Calculated properties

rev-vdW-DF2 run on bare RuAl(110), ordered monolayer of the carboxylic acid C5H10O2 (R-COOH → RCOO* + ½ H2, R = butyl) (remark: not checked against measurements; r2SCAN+rVV10's magnetism here may be an artefact; a small difference, which magnifies errors) finished: ΔE per added molecule (3.19 → 3.99 molecules/nm², ΔE < 0 favorable) = -1.3 eV, ΔE per added molecule (3.99 → 5.32 molecules/nm², ΔE < 0 favorable) = -1.6 eV
rev-vdW-DF2 run on bare (-111)-oriented monoclinic ZrO2 surface, ordered monolayer of the alcohol C10H5F17O (R-OH → RO* + H*, R = 1H,1H,2H,2H-perfluorodecyl, H* on a surface anion) (remark: not checked against measurements; a small difference, which magnifies errors; at one density or more, protons moved, so the layer isn't quite the equation's product) finished: ΔE per added molecule (2.25 → 3.38 molecules/nm², ΔE < 0 favorable) = -1.5 eV
rev-vdW-DF2 run on bare (001)-oriented monoclinic HfO2 surface, ordered monolayer of the carboxylic acid C12H25NO2 (R-COOH → RCOO* + H*, R = 11-aminoundecyl, H* on a surface anion) (remark: not checked against measurements; the surface may rebuild to a lower form; a small difference, which magnifies errors; at one density or more, includes a rearrangement of the surface) finished: ΔE per added molecule (2.53 → 3.79 molecules/nm², ΔE < 0 favorable) = -3.2 eV
r2SCAN+rVV10 on rev-vdW-DF2 geometries run on clean NiAl(110), ordered monolayer of C6H6O (R-OH → RO* + ½ H2, R = phenyl) (remark: not checked against measurements; a small difference, which magnifies errors) finished: ΔE per added molecule (3.46 → 4.33 molecules/nm², ΔE < 0 favorable) = -1.5 eV
BEEF-vdW on rev-vdW-DF2 geometries run on clean AlN(10-10), ordered monolayer of the carboxylic acid C12H24O3 (R-COOH → RCOO* + H*, R = 11-hydroxyundecyl, H* on a surface anion) (remark: not checked against measurements; a small difference, which magnifies errors) finished: ΔE per added molecule (2.59 → 3.24 molecules/nm², ΔE < 0 favorable) = -5.5 eV, ΔE per added molecule (3.24 → 4.32 molecules/nm², ΔE < 0 favorable) = -2.8 eV
r2SCAN+rVV10 on rev-vdW-DF2 geometries run on H–Si(110) (one H on each surface Si), ordered monolayer of the alkyne C8H6 (Si-H* + R-C≡CH → Si-CH=CHR*, R = phenyl) (remark: not checked against measurements; a small difference, which magnifies errors) finished: ΔE per added molecule (3.19 → 4.79 molecules/nm², ΔE < 0 favorable) = -2.7 eV
BEEF-vdW on rev-vdW-DF2 geometries run on clean RuO2(110), ordered monolayer of the phosphonic acid C4H11O3P (R-PO(OH)2 → RPO3H* + H*, R = butyl, H* on a surface anion) (remark: not checked against measurements; r2SCAN+rVV10's magnetism here may be an artefact; a small difference, which magnifies errors; at one density or more, not every molecule is bonded to the surface; at one density or more, a proton has passed between the heads, so the equation gives their average form; at one density or more, without spin, though the layer may be magnetic) finished: ΔE per added molecule (3.40 → 5.10 molecules/nm², ΔE < 0 favorable) = -0.8 eV
optB88-vdW on rev-vdW-DF2 geometries run on Ru(0001) (clean surface), ordered monolayer of C6H6O (R-OH → RO* + ½ H2, R = phenyl) (remark: not checked against measurements; a small difference, which magnifies errors; at one density or more, a ring has leant over, and binds through its carbons) finished: ΔE per added molecule (3.17 → 3.97 molecules/nm², ΔE < 0 favorable) = -3.2 eV, ΔE per added molecule (3.97 → 4.54 molecules/nm², ΔE < 0 favorable) = 2.4 eV
r2SCAN+rVV10 on rev-vdW-DF2 geometries run on bare tetragonal SrTiO3(001), TiO2-ended, ordered monolayer of the sulfonic acid C4H10O3S (R-SO3H → RSO3* + H*, R = butyl, H* on a surface anion) (remark: not checked against measurements; a small difference, which magnifies errors) finished: ΔE per added molecule (2.20 → 3.30 molecules/nm², ΔE < 0 favorable) = -3.4 eV, ΔE per added molecule (3.30 → 4.95 molecules/nm², ΔE < 0 favorable) = -1.0 eV
rev-vdW-DF2 run on pristine α-Al2O3(1-102), ordered monolayer of the alcohol C10H5F17O (R-OH → RO* + H*, R = 1H,1H,2H,2H-perfluorodecyl, H* on a surface anion) (remark: not checked against measurements; a small difference, which magnifies errors) finished: ΔE per added molecule (2.05 → 2.74 molecules/nm², ΔE < 0 favorable) = -1.5 eV, ΔE per added molecule (2.74 → 3.08 molecules/nm², ΔE < 0 favorable) = -2.6 eV
r2SCAN+rVV10 on rev-vdW-DF2 geometries run on bare Ta(110), ordered monolayer of the thiol C6H5F9S (R-SH → RS* + ½ H2, R = 1H,1H,2H,2H-perfluorohexyl) (remark: not checked against measurements; a small difference, which magnifies errors) finished: ΔE per added molecule (2.61 → 3.26 molecules/nm², ΔE < 0 favorable) = -4.1 eV, ΔE per added molecule (3.26 → 3.72 molecules/nm², ΔE < 0 favorable) = -2.4 eV
rev-vdW-DF2 run on bare Pt(111), ordered monolayer of the phosphonic acid C4H11O3P (R-PO(OH)2 → RPO3H* + ½ H2, R = butyl) (remark: not checked against measurements; a small difference, which magnifies errors; at one density or more, includes a rearrangement of the surface) finished: ΔE per added molecule (4.28 → 5.00 molecules/nm², ΔE < 0 favorable) = -1.0 eV
rev-vdW-DF2 run on Rh(111) (clean surface), ordered monolayer of the amine C12H27N (R-NH2 → RNH2*, R = dodecyl) (remark: not checked against measurements; a small difference, which magnifies errors) finished: ΔE per added molecule (4.02 → 4.60 molecules/nm², ΔE < 0 favorable) = -1.0 eV, ΔE per added molecule (4.60 → 5.36 molecules/nm², ΔE < 0 favorable) = -1.4 eV